Simulation summary

formula, symmetry, functional, result
magnesium chromium titanium nitride (Mg2CrTiN4), P2/m, r2SCAN, ωp 1.64 eV; rms electron group velocity at EF 2.68 ×10⁵ m/s; bulk resistivity × electron mean free path 51.6 ×10⁻¹⁶ Ω m²; min. plasma freq. 0.74 eV; largest intraband plasma frequency 2.12 eV; electrical resistivity times electron mean free path (ρ·λ) for transport along the best axis 31.2 ×10⁻¹⁶ Ω m²
strontium calcium zinc fluoride (SrCaZn2F8), I-4, r2SCAN shifted to the HSE06 gap, threshold energy for direct absorption of 1 per micrometer 7.78 eV; theoretical onset energy in excess of the band gap Eg 0.19 eV; threshold energy for direct absorption of 10 per micrometer 8.54 eV; coefficient of direct absorption for 589 nm light 0.00 per μm; theoretical maximum power conversion efficiency of a 0.5 μm thick solar cell from direct absorption 0.0 %